## MnPtGe [P63/mmc, no. 194]
LDA results
remark: doubtful
magneto-crystalline anisotropy energy per atom (positive values indicate an easy axis): 0.619 meV/atom
volumetric magnetocrystalline anisotropy Kmc (positive for easy axis, negative for easy plane): 7.139 MJ/m³

## MoCu3Co2 [P-6m2], on the lattice of MoRu3Co2
LDA results
remark: doubtful
magneto-crystalline anisotropy energy per atom (positive values indicate an easy axis): -0.141 meV/atom
volumetric magnetocrystalline anisotropy Kmc (positive for easy axis, negative for easy plane): -1.766 MJ/m³

## CoPt5 [P4/mmm], on the lattice of CoAu5
PBEsol results
remark: doubtful
magneto-crystalline anisotropy energy per atom (positive values indicate an easy axis): -0.005 meV/atom
volumetric magnetocrystalline anisotropy Kmc (positive for easy axis, negative for easy plane): -0.051 MJ/m³

## FePt5 [P4/mmm, no. 123]
PBEsol results
remark: doubtful
magneto-crystalline anisotropy energy per atom (positive values indicate an easy axis): 0.192 meV/atom
volumetric magnetocrystalline anisotropy Kmc (positive for easy axis, negative for easy plane): 2.123 MJ/m³

## MnFeHfGe2 [I-4m2, no. 119]
PBEsol results
remark: doubtful
magneto-crystalline anisotropy energy per atom (positive values indicate an easy axis): -0.017 meV/atom
volumetric magnetocrystalline anisotropy Kmc (positive for easy axis, negative for easy plane): -0.191 MJ/m³

## Y3FeIn5 [P-62m, no. 189]
PBEsol results
remark: not the ground state; doubtful
magneto-crystalline anisotropy energy per atom (positive values indicate an easy axis): 0.109 meV/atom
orbital moment m_orb of the most strongly magnetic element: 0.181 μB

## IrCo8 [I4/mmm, no. 139]
PBEsol results
remark: doubtful
magneto-crystalline anisotropy energy per atom (positive values indicate an easy axis): 0.104 meV/atom

## FePt4Zn [P4/mmm, no. 123], -1.5% biaxial strain in the (001) plane
PBEsol results
remark: doubtful
magneto-crystalline anisotropy energy per atom (positive values indicate an easy axis): 0.720 meV/atom
volumetric magnetocrystalline anisotropy Kmc (positive for easy axis, negative for easy plane): 8.268 MJ/m³
E(ε) − E(0): 6.416 meV/atom

## FeCo4Pd [P6/mmm]
PBEsol results
remark: doubtful
magneto-crystalline anisotropy energy per atom (positive values indicate an easy axis): -0.148 meV/atom

## Co2Pd2Pt [I4mm]
PBEsol results
remark: doubtful
magneto-crystalline anisotropy energy per atom (positive values indicate an easy axis): 0.103 meV/atom
volumetric magnetocrystalline anisotropy Kmc (positive for easy axis, negative for easy plane): 1.262 MJ/m³

## Co4Pt5Cu [P4/mmm, no. 123]
PBEsol results
remark: doubtful
magneto-crystalline anisotropy energy per atom (positive values indicate an easy axis): 0.450 meV/atom
volumetric magnetocrystalline anisotropy Kmc (positive for easy axis, negative for easy plane): 5.547 MJ/m³

## W3CoNi4 [P4/mmm, no. 123]
PBEsol results
remark: doubtful
magneto-crystalline anisotropy energy per atom (positive values indicate an easy axis): -0.036 meV/atom
volumetric magnetocrystalline anisotropy Kmc (positive for easy axis, negative for easy plane): -0.471 MJ/m³

## Nb2FeIr [P4/mmm, no. 123]
PBEsol results
remark: doubtful
magneto-crystalline anisotropy energy per atom (positive values indicate an easy axis): 0.328 meV/atom
volumetric magnetocrystalline anisotropy Kmc (positive for easy axis, negative for easy plane): 3.545 MJ/m³

## Hf2MnCo3 [R-3m, no. 166], -1% biaxial strain in the (0001) plane
LDA results
remark: doubtful
magneto-crystalline anisotropy energy per atom (positive values indicate an easy axis): -0.170 meV/atom
volumetric magnetocrystalline anisotropy Kmc (positive for easy axis, negative for easy plane): -2.162 MJ/m³
orbital moment m_orb of the most strongly magnetic element: -0.006 μB
E(ε) − E(0): 2.900 meV/atom
average in-plane stress (tensile positive): -3.656 GPa

## CrAu3 [Pm-3m, no. 221], -1% biaxial strain in the (001) plane
PBEsol results
remark: doubtful
magneto-crystalline anisotropy energy per atom (positive values indicate an easy axis): 0.058 meV/atom

## YCrNi6 [P4/mmm, no. 123]
LDA results
remark: doubtful
magneto-crystalline anisotropy energy per atom (positive values indicate an easy axis): -0.009 meV/atom
volumetric magnetocrystalline anisotropy Kmc (positive for easy axis, negative for easy plane): -0.124 MJ/m³

## CoAg [P4/nmm, no. 129]
PBEsol results
remark: doubtful
magneto-crystalline anisotropy energy per atom (positive values indicate an easy axis): -0.108 meV/atom

## 1T-VTe2 [P-3m1], +1% uniaxial strain along [0001]
LDA results
remark: doubtful
magneto-crystalline anisotropy energy per atom (positive values indicate an easy axis): -0.118 meV/atom

## CoPt2Cu3 [Pmmm, no. 47], +1.5% biaxial strain in the (001) plane, other dimensions held
LDA results
remark: doubtful
magneto-crystalline anisotropy energy per atom (positive values indicate an easy axis): 0.062 meV/atom
volumetric magnetocrystalline anisotropy Kmc (positive for easy axis, negative for easy plane): 0.790 MJ/m³

## Co2Pt2PdNi [P4mm, no. 99]
PBEsol results
remark: doubtful
magneto-crystalline anisotropy energy per atom (positive values indicate an easy axis): 0.506 meV/atom
volumetric magnetocrystalline anisotropy Kmc (positive for easy axis, negative for easy plane): 6.329 MJ/m³

## MnAuLi [I4mm]
PBEsol results
remark: doubtful
magneto-crystalline anisotropy energy per atom (positive values indicate an easy axis): 0.022 meV/atom
volumetric magnetocrystalline anisotropy Kmc (positive for easy axis, negative for easy plane): 0.238 MJ/m³

## NbMnCoPt [Pmmm, no. 47]
LDA results
magneto-crystalline anisotropy energy per atom (positive values indicate an easy axis): -0.123 meV/atom
volumetric magnetocrystalline anisotropy Kmc (positive for easy axis, negative for easy plane): -1.535 MJ/m³
orbital moment m_orb of the most strongly magnetic element: 0.028 μB
VRH Poisson's ratio: 0.264
longitudinal wave speed cL in a polycrystal: 5.976 km/s
S-wave velocity of the polycrystalline material: 3.386 km/s

## CrAu5As [P4/mmm, no. 123]
PBEsol results
remark: not the ground state; doubtful
magneto-crystalline anisotropy energy per atom (positive values indicate an easy axis): 0.058 meV/atom
volumetric magnetocrystalline anisotropy Kmc (positive for easy axis, negative for easy plane): 0.520 MJ/m³

## FeIr4In3 [P4/mmm, no. 123], -2.4% biaxial strain in the (001) plane
LDA results
remark: doubtful
magneto-crystalline anisotropy energy per atom (positive values indicate an easy axis): 0.688 meV/atom
volumetric magnetocrystalline anisotropy Kmc (positive for easy axis, negative for easy plane): 7.284 MJ/m³